First-principles data

HISS predicts that Zn4Pt2GaSi (P-6m2) has a volume per atom of 15.3 Å3/atom.
r2SCAN+rVV10 predicts that GeSO (Cm) has a volume per atom of 15.5 Å3/atom.
GGA-PBEsol predicts that Sc6GaN7 (R-3) has an elastic stiffness coefficient c13 of 102.7 GPa, an elastic stiffness coefficient c33 of 433.0 GPa, an elastic stiffness coefficient c44 of 136.9 GPa, an isotropic Poisson ratio (VRH) of 0.219, a longitudinal sound velocity vl (polycrystalline) of 9.271 km s⁻¹ and a S-wave velocity of the polycrystalline material of 5.561 km s⁻¹.
GGA-PBEsol gives CsRb2Na3Sb2 (R-3m) a volume per atom of 41.9 Å3/atom.
r²SCAN predicts that Ca2RhCuGa (Imm2) (0.5 GPa) has an average DOS within approximately ±0.2 eV of the Fermi level of 0.471 states/eV per atom.
GFN1-xTB (tight binding) predicts that Sn4SiGe3 (Cm) (ε = +1% along [001], all other strain components zero) has an E_strain of 0.852 meV per atom and a uniaxial tensile stress (negative in compression) of 0.964 GPa.
optB88-vdW predicts that Ag2InSn (Amm2) (remark: doubtful: it includes the strain energy of another functional's geometry) has a formation energy per atom of 0.11 eV per atom.
r²SCAN predicts that GaB2Sb3 (P3m1) has a lowest optical-branch frequency at the BZ center (negative for an imaginary mode) of 54.01 cm-1.